Relaxed structures from a DFT study of an N vacancy near the interface of Si3N4 on the polar faces of GaN

They can include metastable forms and reference structures, such as a clean host or a free molecule. Learned potentials proposed many of the starting structures, and made any amorphous part.

A periodic cell (Ga150H42N291Si100, charge +1), relaxed in HSE06:
583
Lattice="11.0371 11.4701 0 -11.9201 11.4701 0 -0.2932 -0.2245 23.9293" pbc="T T T"
H -4.259 10.319 0.019
H 7.215 10.31 0.039
N -1.751 12.676 0.422
N 9.742 12.69 0.493
N -0.417 18.084 0.524
N 0.027 6.607 0.563
N -2.292 4.399 0.69
N -2.738 15.853 0.656
N 2.176 8.844 0.834
N -0.933 9.622 0.783
N -7.158 11.054 0.803
N 4.333 11.09 0.789
N -4.931 13.427 0.829
N 6.57 13.43 0.823
N 3.404 14.189 0.834
N 0.318 15.02 0.816
N -5.777 16.448 0.758
N 5.697 16.451 0.761
N 1.726 20.317 0.846
N -1.375 21.096 0.803
N 0.764 3.54 0.884
N 3.061 5.756 0.892
N -3.17 7.353 0.925
N -6.213 8.066 0.902
N 5.273 8.07 0.894
N -10.223 11.887 0.889
N 1.256 11.892 0.855
N -8.079 14.153 0.881
N 2.614 17.243 0.874
N -3.608 18.816 0.931
N -4.06 10.397 1.004
N 7.426 10.394 1.022
Ga -3.18 13.951 1.231
Ga -2.245 10.958 1.304
Ga 9.24 10.961 1.337
Ga -0.037 13.136 1.343
Ga 8.313 13.966 1.267
Ga 0.418 1.66 1.409
Ga -0.527 4.861 1.433
Ga 4.759 6.252 1.415
Ga 1.786 7.014 1.368
Ga -1.343 7.83 1.352
Ga 0.847 10.171 1.382
Ga 2.945 12.373 1.44
Ga -6.226 14.639 1.419
Ga 5.261 14.642 1.4
Ga -0.973 16.33 1.393
Ga 4.311 17.723 1.414
Ga 1.334 18.489 1.358
Ga -1.782 19.301 1.352
Ga 0.403 21.638 1.411
Ga 2.588 4.064 1.487
Ga -3.627 5.56 1.456
Ga -7.56 9.313 1.515
Ga 3.925 9.334 1.485
Ga -5.384 11.733 1.464
Ga 6.108 11.741 1.471
Ga -8.532 12.341 1.486
Ga 2.137 15.549 1.452
Ga -4.064 17.019 1.45
Ga -4.477 8.61 1.553
Ga 7.007 8.605 1.564
N -2.675 2.507 3.282
N -1.374 7.844 3.312
N -2.263 10.937 3.286
N 9.222 10.936 3.314
N -0.093 13.213 3.32
N -3.126 13.977 3.259
N -0.959 16.303 3.318
N 1.245 18.559 3.347
N -1.815 19.315 3.317
N 0.361 1.738 3.374
N 2.572 3.998 3.429
N -0.51 4.829 3.352
N -3.602 5.55 3.378
N 4.819 6.317 3.389
N 1.694 7.086 3.355
N -7.571 9.359 3.429
N 3.914 9.363 3.407
N 0.814 10.119 3.357
N -5.389 11.666 3.414
N 6.1 11.668 3.416
N -8.441 12.412 3.432
N 3.038 12.421 3.393
N -6.267 14.736 3.382
N 5.217 14.735 3.36
N 2.122 15.474 3.393
N -4.045 17.018 3.376
N 4.372 17.787 3.383
N 0.373 21.589 3.383
N -4.478 8.613 3.459
N 7.004 8.61 3.469
Ga 0.805 3.511 4.016
Ga -2.267 4.272 3.988
Ga 3.029 5.805 3.983
Ga -0.053 6.601 4.012
Ga -3.131 7.336 4.011
Ga 2.124 8.86 4.011
Ga -0.954 9.647 3.961
Ga -4.025 10.426 4.002
Ga 7.46 10.423 4.011
Ga 4.346 11.158 4.042
Ga -10.233 11.916 4.006
Ga 1.238 11.925 3.955
Ga -1.836 12.709 3.971
Ga 9.651 12.707 4.005
Ga -4.908 13.469 3.956
Ga 6.575 13.475 3.953
Ga -8.016 14.203 4.043
Ga 3.46 14.213 4.004
Ga 0.355 14.983 3.975
Ga -2.71 15.736 3.973
Ga -5.816 16.502 4.027
Ga 5.661 16.503 4.013
Ga 2.579 17.277 3.969
Ga -0.496 18.067 4.01
Ga -3.568 18.801 4.018
Ga 1.679 20.326 4.029
Ga -1.389 21.113 3.985
Ga -6.248 8.08 4.06
Ga 5.231 8.082 4.057
Ga -7.132 11.152 4.072
N -2.265 4.285 5.938
N -0.966 9.655 5.92
N 1.234 11.943 5.931
N -1.845 12.707 5.935
N -4.921 13.468 5.936
N 6.566 13.471 5.923
N 0.357 14.998 5.932
N -2.713 15.755 5.93
N 2.576 17.285 5.937
N -1.393 21.124 5.945
N -1.387 1.232 5.966
N 0.81 3.522 5.972
N -5.366 5.042 5.954
N 3.025 5.811 5.952
N -0.07 6.588 5.957
N -3.144 7.35 5.951
N -6.256 8.102 5.993
N 5.227 8.101 5.997
N -9.351 8.88 5.976
N 2.13 8.88 5.964
N -4.037 10.421 5.954
N 7.455 10.416 5.963
N -7.14 11.166 6.014
N 4.343 11.166 5.986
N -10.233 11.934 5.978
N -8.021 14.222 5.997
N 3.458 14.233 5.952
N -5.81 16.514 5.976
N -0.512 18.058 5.961
N -3.579 18.82 5.966
Ga 0.38 1.741 6.63
Ga -2.717 2.504 6.582
Ga 2.576 4.036 6.613
Ga -0.502 4.799 6.595
Ga -3.6 5.561 6.559
Ga -6.699 6.306 6.59
Ga 4.778 6.31 6.61
Ga 1.706 7.084 6.577
Ga -1.385 7.881 6.582
Ga -4.48 8.632 6.572
Ga 7.003 8.632 6.578
Ga -7.587 9.377 6.616
Ga 3.896 9.38 6.594
Ga -10.669 10.158 6.622
Ga 0.795 10.163 6.574
Ga -2.278 10.927 6.586
Ga 9.216 10.921 6.608
Ga -5.366 11.689 6.6
Ga 6.122 11.693 6.573
Ga -8.476 12.444 6.633
Ga 2.999 12.456 6.565
Ga -0.081 13.221 6.581
Ga -3.167 13.976 6.581
Ga -6.251 14.723 6.601
Ga 5.228 14.726 6.574
Ga 2.127 15.505 6.576
Ga -0.95 16.267 6.583
Ga -4.039 17.03 6.566
Ga 1.269 18.561 6.587
Ga -1.816 19.355 6.598
N -2.722 2.514 8.534
N -0.492 4.809 8.55
N -3.608 5.577 8.496
N -6.697 6.301 8.538
N 1.704 7.088 8.519
N -1.386 7.907 8.528
N -4.492 8.642 8.518
N 6.993 8.641 8.536
N 0.791 10.168 8.542
N -2.295 10.942 8.545
N 6.112 11.688 8.534
N 2.998 12.472 8.509
N -0.089 13.238 8.547
N -3.18 13.996 8.542
N 5.218 14.723 8.526
N 2.119 15.507 8.538
N -0.948 16.279 8.544
N -4.049 17.054 8.513
N 1.272 18.572 8.531
N 0.388 1.748 8.603
N 2.576 4.048 8.58
N 4.778 6.313 8.575
N -7.593 9.373 8.557
N 3.896 9.379 8.55
N -10.662 10.165 8.592
N 9.211 10.928 8.569
N -5.386 11.688 8.566
N -8.48 12.457 8.591
N -6.262 14.73 8.562
N -1.809 19.39 8.554
Ga -2.28 4.317 9.122
Ga -5.359 5.03 9.146
Ga -0.067 6.62 9.141
Ga -3.158 7.364 9.114
Ga -6.253 8.093 9.136
Ga 5.237 8.1 9.143
Ga 2.106 8.867 9.131
Ga 4.317 11.2 9.097
Ga -2.728 15.789 9.137
Ga -0.491 18.081 9.129
Ga -3.579 18.841 9.111
Ga -1.394 1.249 9.189
Ga 0.828 3.535 9.246
Ga 2.998 5.827 9.231
Ga -9.349 8.873 9.22
Ga -0.978 9.691 9.214
Ga -4.056 10.413 9.181
Ga 7.44 10.424 9.176
Ga -7.169 11.157 9.184
Ga 1.247 11.962 9.165
Ga -1.854 12.724 9.177
Ga -4.938 13.467 9.197
Ga 6.548 13.473 9.169
Ga -8.034 14.24 9.228
Ga 3.446 14.245 9.185
Ga 0.378 15.006 9.221
Ga -5.801 16.507 9.164
Ga 2.568 17.282 9.186
Ga -10.219 11.929 9.286
Ga -1.374 21.175 9.268
N -2.285 4.354 11.045
N -3.154 7.384 11.029
N 4.273 11.18 11.04
N -3.559 18.87 11.039
N -1.415 1.266 11.13
N -5.347 4.99 11.097
N -0.067 6.667 11.066
N -6.247 8.055 11.073
N 5.23 8.103 11.145
N 2.119 8.859 11.09
N 7.422 10.428 11.147
N -7.214 11.111 11.123
N 1.247 11.981 11.097
N -1.886 12.757 11.13
N 6.547 13.455 11.135
N 3.442 14.252 11.139
N -2.743 15.845 11.091
N -5.784 16.498 11.129
N 2.562 17.28 11.131
N -0.487 18.109 11.054
N 0.827 3.557 11.244
N 2.988 5.858 11.199
N -9.342 8.847 11.182
N -1.001 9.757 11.213
N -4.081 10.412 11.155
N -4.939 13.458 11.175
N -8.037 14.26 11.19
N 0.366 15.03 11.23
N -10.214 11.915 11.265
N -1.368 21.241 11.299
Ga 3.881 9.39 11.479
Ga -0.529 4.891 11.647
Ga -2.712 2.58 11.686
Ga -3.619 5.627 11.705
Ga -6.685 6.256 11.697
Ga -1.415 7.92 11.726
Ga -4.496 8.594 11.699
Ga 7.016 8.636 11.71
Ga -7.555 9.294 11.748
Ga 0.836 10.199 11.731
Ga -5.464 11.646 11.731
Ga 6.026 11.666 11.697
Ga -3.169 14.064 11.737
Ga -0.969 16.36 11.663
Ga -4.053 17.139 11.679
Ga -1.783 19.394 11.679
Ga 4.772 6.299 11.754
Ga -2.384 11.029 11.827
Ga 9.129 11.028 11.849
Ga 2.991 12.467 11.808
Ga -0.097 13.206 11.792
Ga -6.269 14.709 11.775
Ga 5.21 14.695 11.756
Ga 1.253 18.531 11.81
Ga 0.349 1.738 11.852
Ga 2.591 4.083 11.945
Ga 1.646 7.124 11.861
Ga -8.448 12.451 11.875
Ga 2.158 15.536 11.906
Ga -10.55 10.124 12.013
H -0.179 12.94 13.342
H 0.215 1.562 13.398
H 3.182 12.556 13.386
N -2.548 2.937 13.541
N 1.317 10.097 13.528
N 5.649 11.489 13.525
H -8.239 12.585 13.454
N -0.712 5.194 13.576
N -3.429 5.746 13.624
N 5.138 5.978 13.603
N -6.484 6.085 13.594
N -1.554 7.815 13.623
N -4.527 8.264 13.585
N 7.185 8.297 13.562
N -5.822 11.494 13.568
N -3.051 14.493 13.608
N -1.211 16.71 13.603
N -1.723 19.355 13.588
N -7.422 8.68 13.744
N 1.03 18.559 13.744
N 2.95 4.302 13.833
N 1.259 7.289 13.776
N 2.508 15.714 13.785
N -3.92 17.426 13.836
N -2.916 11.517 13.909
N 8.59 11.456 13.925
N -6.358 14.551 13.913
N 5.127 14.576 13.864
H -0.04 4.545 14.013
N -9.915 9.804 13.972
H -0.586 15.991 14.025
Si -2.35 4.554 14.075
Si -3.131 7.387 14.142
H -7.198 9.61 14.125
H -5.381 14.791 14.113
H 6.1 14.83 14.072
Si 6.387 6.88 14.246
Si -6.006 7.592 14.188
Si -2.834 16.106 14.172
Si -3.255 19.146 14.177
Si -0.312 6.825 14.276
Si 4.105 16.096 14.343
Si -0.57 18.292 14.285
H 3.874 9.811 14.384
H -0.007 14.104 14.441
Si -7.363 16.035 14.386
H 0.512 2.707 14.484
Si 1.851 8.728 14.483
N 3.605 8.827 14.47
H -2.171 11.022 14.465
H 9.328 10.971 14.481
Si 1.958 19.808 14.489
Si -4.515 11.183 14.621
Si 6.954 11.163 14.584
Si -6.295 12.798 14.629
Si 5.18 12.793 14.599
Si -3.09 13.201 14.748
Si 8.409 13.176 14.709
Si 0.672 10.727 14.903
N 0.093 14.878 15.099
N 0.568 3.457 15.176
Si 2.177 3.991 15.332
Si -10.537 10.623 15.271
N -4.655 12.837 15.325
N 6.83 12.817 15.277
Si 1.734 15.342 15.251
N -10.352 12.308 15.517
N -0.937 10.707 15.572
N 1.054 12.215 15.605
N -2.293 4.298 15.741
N -1.204 22.141 15.699
N 5.964 7.502 15.791
N 2.913 14.147 15.827
N -2.71 15.814 15.812
N -1.346 1.839 15.88
N -5.802 7.627 15.896
N -3.045 7.792 15.853
Si 4.326 8.132 15.897
N 6.567 10.136 15.866
N -4.892 10.157 15.911
N 4.222 11.873 15.906
N -7.256 11.97 15.925
N -3.287 19.505 15.862
N -0.444 6.68 16.012
N 1.177 9.4 15.989
N -1.812 13.298 15.952
N -8.588 14.313 15.97
N -0.794 18.244 16.025
N 4.248 16.261 16.071
N -7.201 16.381 16.111
Si -0.865 3.467 16.166
N -8.685 8.028 16.181
Si -1.287 14.914 16.17
Si -0.059 0.832 16.282
Si 2.59 12.583 16.295
Si -8.869 12.705 16.317
H -2.477 5.076 16.357
N 2.003 5.379 16.391
Si -4.454 8.563 16.428
Si 7.111 8.606 16.435
Si -0.574 12.202 16.368
N 1.516 16.684 16.391
H -2.805 16.583 16.465
Si 3.551 6.127 16.677
Si -1.705 7.485 16.88
Si -7.109 7.906 16.898
N -10.145 10.061 16.909
Si 5.281 10.772 16.892
Si -6.201 10.853 16.912
Si -2.034 19.076 16.945
Si -0.194 9.909 16.957
H 5.994 13.507 17.02
Si 4.08 14.77 16.953
H -5.607 13.624 17.109
Si -7.487 14.974 17.117
Si 0.519 5.739 17.183
Si 3.009 16.827 17.198
Si 0.074 17.187 17.159
N 4.341 9.268 17.283
Si -0.756 21.702 17.321
N -7.222 9.56 17.513
N -0.39 4.178 17.619
Si -8.953 9.158 17.608
N -0.824 15.661 17.605
N 5.265 13.811 17.671
H -4.684 6.042 17.849
N -1.087 8.819 17.824
N -6.325 13.884 17.787
N 2.205 12.766 17.949
H -5.123 17.486 17.858
N -0.083 0.359 18.011
N -0.401 11.547 17.962
N -9.29 12.778 17.969
N -1.513 20.386 17.974
N -2.089 6.372 18.099
N -4.388 8.749 18.138
N 7.232 8.828 18.136
N 6.402 11.545 18.138
N -2.536 17.895 18.086
N 3.62 18.138 18.092
N -5.075 11.572 18.161
N 3.061 15.427 18.184
N 3.888 6.622 18.313
H -9.873 12.031 18.312
N 3.402 3.992 18.392
H 1.642 12.033 18.359
H -3.015 13.469 18.507
N 0.608 6.705 18.63
N 0.156 18.173 18.592
Si 3.819 8.324 18.707
Si -3.562 5.959 18.8
Si -4.009 17.436 18.819
Si -4.083 10.338 18.861
Si 7.478 10.417 18.857
Si 2.241 14.161 18.941
Si -1.446 3.86 19.024
N -2.143 13.574 19.02
Si -9.268 14.089 19.047
Si -1.825 15.29 19.039
Si -6.03 12.688 19.146
Si 5.503 12.771 19.095
N -1.817 2.186 19.154
N -3.15 4.389 19.325
N -9.368 8.808 19.337
N -3.561 15.842 19.329
Si -1.035 0.695 19.446
Si 3.881 5.276 19.429
Si -0.912 6.462 19.381
N -2.44 10.602 19.415
Si -1.432 12.031 19.365
H 8.233 13.608 19.373
Si -1.361 17.939 19.379
N 2.308 8.636 19.549
Si -1.275 9.244 19.517
N 9.08 10.694 19.476
Si -4.956 8.105 19.705
Si 6.59 8.247 19.663
Si -1.769 20.749 19.66
Si 3.839 17.731 19.815
N 4.589 11.482 19.922
N 0.845 14.453 19.945
Si 1.16 18.693 19.932
N 1.24 2.89 20.02
Si 1.616 7.093 20.037
N 4.926 8.426 19.968
N -6.946 11.333 19.953
N -0.607 4.917 20.089
N -6.53 16.113 20.147
N -0.994 16.399 20.068
N -3.967 6.839 20.247
N -8.115 13.658 20.221
N 3.342 13.774 20.168
N 4.986 16.367 20.17
N -4.489 18.353 20.249
N 2.407 5.566 20.337
N -1.563 7.761 20.279
N -6.567 7.906 20.251
N -4.804 9.732 20.307
N 6.823 9.857 20.342
N 5.961 13.953 20.331
N 2.128 17.295 20.258
N -2.044 19.213 20.303
Si -4.383 4.059 20.439
N -5.446 13.77 20.421
Si -4.819 15.393 20.4
N 0.083 9.802 20.492
N -9.784 11.712 20.548
N 1.748 11.735 20.519
Si -9.75 9.995 20.606
Si 1.832 9.989 20.604
Si 0.685 16.082 20.602
Si 1.006 4.507 20.657
N -0.452 21.296 20.654
Si -6.671 9.699 20.8
Si 4.963 9.971 20.801
Si 3.359 12.201 20.828
Si 4.451 14.831 20.758
Si -8.15 12.08 20.851
Si -6.945 14.599 20.882
H -0.295 10.588 21.034
Si 0.723 13.016 21.047
Si 1.141 1.512 21.133
N -0.885 12.33 21.116
N -0.465 0.865 21.211
H -0.808 22.11 21.171
Si -2.759 7.365 21.451
H 0.19 8.155 21.506
Si -3.238 18.823 21.469
N 0.245 18.785 21.531
H -0.289 19.653 21.491
N 0.696 7.274 21.597
N -8.311 9.841 21.681
N 3.269 9.974 21.686
Si -4.186 10.056 21.91
Si 7.379 10.117 21.952
N -3.52 11.708 22.106
N -4.564 15.718 22.135
N -4.113 4.286 22.173
N 7.99 11.763 22.199
H -4.34 12.304 22.247
N -3.247 8.717 22.325
N 0.326 16.266 22.308
N -2.388 17.457 22.337
N 0.708 4.757 22.362
N -1.94 6.009 22.366
N 8.249 8.722 22.354
N -5.921 10.1 22.4
N 5.645 10.246 22.417
N 4.086 15.122 22.414
H 5.456 6.046 22.5
N -7.843 12.335 22.518
N 3.697 12.442 22.491
Si -2.089 12.677 22.471
N 1.251 13.749 22.526
N -1.794 14.455 22.489
N -7.345 14.987 22.49
Si -1.63 1.236 22.559
N 1.684 2.251 22.598
N -1.357 2.992 22.561
H -5.96 6.126 22.562
H 7.183 12.268 22.579
Si -0.618 17.669 22.631
Si -0.188 6.182 22.679
Si -2.507 4.374 22.842
Si -2.956 15.822 22.806
Si -6.125 16.147 22.937
Si 5.357 16.196 22.942
Si -7.395 10.766 22.986
Si 4.127 10.867 22.978
Si 3.003 13.889 23.041
Si -0.06 14.786 23.023
Si 0.371 3.295 23.1
Si -8.491 13.804 23.096
H 1.938 8.614 23.744
H -1.304 9.374 23.695
H -1.736 20.857 23.714
H -3.507 7.286 23.844
H -6.473 7.9 23.814
H 5.018 7.889 23.806
H 1.493 20.105 23.757
H -3.944 18.759 23.853
